First-principles data

Calculations on Hf2CrN3 (hafnium chromium nitride) [P-3m1] with PET-OMat-S (machine-learned potential) (remark: not the ground state) yield a modulus of rigidity (Hill average) of 143.8 GPa, an E_Hill of 361.5 GPa, an elastic stiffness c11 of 460.6 GPa, an elastic stiffness c12 of 149.2 GPa, an elastic stiffness c13 of 170.7 GPa and an elastic stiffness c33 of 343.9 GPa.
Calculations on CsPbCl2Br [P4/mmm] with PET-OMAD-S+D3(BJ) (machine-learned potential) yield a modulus of rigidity (Hill average) of 8.75 GPa, an E_Hill of 23.55 GPa, an elastic stiffness c11 of 63.85 GPa, an elastic stiffness c12 of 7.37 GPa, an elastic stiffness c13 of 6.57 GPa and an elastic stiffness c33 of 60.58 GPa.
Experiment gives Fe (Im-3m) a shear modulus of 81.6 GPa (293 K) and a Young's modulus of 210 GPa (99% Fe). Experiment gives Fe (γ (fcc)) an ordered moment of 0.7 μB (for Fe, precipitates in fcc copper, 1.5-4.6 K, neutron diffraction). With GGA-PBEsol, we obtain for elemental iron [Fm-3m] (remark: doubtful) a modulus of rigidity (Hill average) of 193.7 GPa, an E_Hill of 482.9 GPa, an elastic stiffness c11 of 475.1 GPa, an elastic stiffness c12 of 238.3 GPa, an elastic stiffness c44 of 269.5 GPa and a maximum site-projected spin moment of 0.389 μB.
Calculations on ordered PdNiGe0.5Si1.5 [Pm] with SevenNet-0 (machine-learned potential) (remark: doubtful: it relaxed to a cell whose proportions differ from the given one's by over 8%) yield a modulus of rigidity (Hill average) of 32.57 GPa, an E_Hill of 91.12 GPa, a VRH Poisson's ratio of 0.399, a longitudinal sound velocity v_l (polycrystalline) of 5.166 km s⁻¹, a transverse wave speed c_T in a polycrystalline solid of 2.119 km s⁻¹ and an elastic Debye temperature θ_D of 296.7 K.
Calculations on monoclinic indium(II) selenide with PBE+D3(BJ) yield a modulus of rigidity (Hill average) of 18.69 GPa, an E_Hill of 47.26 GPa and a VRH Poisson's ratio of 0.264.
With PET-OMAD-S (machine-learned potential), we obtain for TaTi2C2N [P-3m1] a modulus of rigidity (Hill average) of 171.2 GPa, an E_Hill of 423.1 GPa, an elastic stiffness c11 of 479.8 GPa, an elastic stiffness c12 of 147.0 GPa, an elastic stiffness c13 of 171.2 GPa and an elastic stiffness c33 of 461.7 GPa.
Calculations on Ti4CrFe2Cu intermetallic [R3m] with SevenNet-0 (machine-learned potential) yield a modulus of rigidity (Hill average) of 14.56 GPa, an E_Hill of 42.36 GPa, an elastic stiffness c11 of 203.1 GPa, an elastic stiffness c12 of 154.6 GPa, an elastic stiffness c13 of 149.2 GPa and an elastic stiffness c33 of 148.8 GPa.
With SevenNet-l3i5 (machine-learned potential), we obtain for Sr2LuNbO6 (strontium lutetium niobium oxide) [P4/mmm] a modulus of rigidity (Hill average) of 61.94 GPa, an E_Hill of 162.3 GPa, an elastic stiffness c11 of 305.3 GPa, an elastic stiffness c12 of 72.21 GPa, an elastic stiffness c13 of 62.08 GPa and an elastic stiffness c33 of 283.6 GPa.